Computed values

With DFT (r2SCAN), we obtain for Ca4Mg3H14 (P-62m) an electron Fröhlich coupling constant of 2.20, an electron polaron binding energy of 252 meV, an electron polaron mass of 1.9 m_0, a Fröhlich electron-phonon coupling parameter for holes of 2.38, a polaron binding energy for holes of 274 meV and a polaron-renormalized hole effective mass of 2.3 m_0. Calculations on Pb2ZrTiO6 (No. 99) with DFT (r2SCAN) yield an electron Fröhlich coupling constant of 3.32, an electron polaron binding energy of 187 meV, a Fröhlich electron-phonon coupling parameter for holes of 2.13, a polaron binding energy for holes of 118 meV, a polaron-renormalized hole effective mass of 0.92 m_0 and a mean longitudinal optical phonon energy of 54 meV. Calculations on Ba3SmInS6 (No. 167) with r²SCAN+rVV10 and r²SCAN yield an electron Fröhlich coupling constant of 1.74, an electron polaron binding energy of 58 meV, an electron polaron mass of 0.71 m_0, a Fröhlich electron-phonon coupling parameter for holes of 3.03, a polaron binding energy for holes of 105 meV and a polaron-renormalized hole effective mass of 3.5 m_0. Calculations on Ga3Al2P3S3 (Pmm2) with DFT (r2SCAN) yield an electron Fröhlich coupling constant of 0.564, an electron polaron binding energy of 25 meV, an electron polaron mass of 0.52 m_0, a Fröhlich electron-phonon coupling parameter for holes of 1.16, a polaron binding energy for holes of 54 meV and a polaron-renormalized hole effective mass of 1.8 m_0. With r²SCAN+rVV10 and r²SCAN, we obtain for AgMg2GaSe4 (No. 121) an electron Fröhlich coupling constant of 0.455, an electron polaron binding energy of 16 meV, an electron polaron mass of 0.19 m_0 and a mean longitudinal optical phonon energy of 35 meV. With r²SCAN+rVV10 and r²SCAN, we obtain for CdCl2-type CdBr2 an electron Fröhlich coupling constant of 1.65, an electron polaron binding energy of 35 meV, an electron polaron mass of 0.38 m_0 and a mean longitudinal optical phonon energy of 20 meV. With DFT (r2SCAN), we obtain for IrF3 (No. 167) an electron Fröhlich coupling constant of 1.10, an electron polaron binding energy of 82 meV, an electron polaron mass of 4.1 m_0, a Fröhlich electron-phonon coupling parameter for holes of 0.844, a polaron binding energy for holes of 63 meV and a polaron-renormalized hole effective mass of 2.8 m_0. With DFT (r2SCAN), we obtain for BaHo2O4 (Pnma) an electron Fröhlich coupling constant of 2.32, an electron polaron binding energy of 152 meV, an electron polaron mass of 1.0 m_0, a Fröhlich electron-phonon coupling parameter for holes of 4.55, a polaron binding energy for holes of 309 meV and a mean longitudinal optical phonon energy of 64 meV. With DFT (r2SCAN), we obtain for Ca4TiSn3Si4O20 (No. 2) an electron Fröhlich coupling constant of 17.9 and a mean longitudinal optical phonon energy of 59 meV. Calculations on gamma-PdCl2 with r²SCAN+rVV10 and r²SCAN yield an electron Fröhlich coupling constant of 0.140, an electron polaron binding energy of 5.0 meV, an electron polaron mass of 0.66 m_0, a Fröhlich electron-phonon coupling parameter for holes of 0.203, a polaron binding energy for holes of 7.3 meV and a polaron-renormalized hole effective mass of 1.6 m_0. Calculations on BaAg2SnS4 (No. 23) with DFT (r2SCAN) yield an electron Fröhlich coupling constant of 1.25, an electron polaron binding energy of 28 meV, an electron polaron mass of 0.39 m_0, a Fröhlich electron-phonon coupling parameter for holes of 1.52, a polaron binding energy for holes of 34 meV and a polaron-renormalized hole effective mass of 0.63 m_0. With DFT (r2SCAN), we obtain for BaCa(CO3)2 (P21/m) an electron Fröhlich coupling constant of 6.02, a Fröhlich electron-phonon coupling parameter for holes of 8.32 and a mean longitudinal optical phonon energy of 46 meV. With DFT (r2SCAN), we obtain for K2PbO2 (P-1) an electron Fröhlich coupling constant of 2.84, an electron polaron binding energy of 110 meV, an electron polaron mass of 1.6 m_0, a Fröhlich electron-phonon coupling parameter for holes of 5.77 and a mean longitudinal optical phonon energy of 37 meV. Calculations on Na4MoO2N2 (No. 2) with DFT (r2SCAN) yield an electron Fröhlich coupling constant of 2.83, an electron polaron binding energy of 148 meV, an electron polaron mass of 1.6 m_0, a Fröhlich electron-phonon coupling parameter for holes of 9.01 and a mean longitudinal optical phonon energy of 50 meV. With r²SCAN+rVV10 and r²SCAN, we obtain for AgC3N2H6S (No. 2) an electron Fröhlich coupling constant of 3.27, an electron polaron binding energy of 60 meV, an electron polaron mass of 2.7 m_0, a Fröhlich electron-phonon coupling parameter for holes of 5.96 and a mean longitudinal optical phonon energy of 18 meV. Calculations on ScAlN2 (No. 26) with DFT (r2SCAN) yield an electron Fröhlich coupling constant of 1.83, an electron polaron binding energy of 174 meV, an electron polaron mass of 3.1 m_0, a Fröhlich electron-phonon coupling parameter for holes of 1.44, a polaron binding energy for holes of 136 meV and a polaron-renormalized hole effective mass of 1.8 m_0.